DFT results

crystal & space group & functional & result \\
\hline
Ta4AlGe & I422 & LDA & average DOS within approximately ±0.2 eV of the Fermi level 0.619 states/eV per atom \\
Mg$_{2}$C$_{3}$ & Pnnm & LDA & computed direct band gap 2.615 eV \\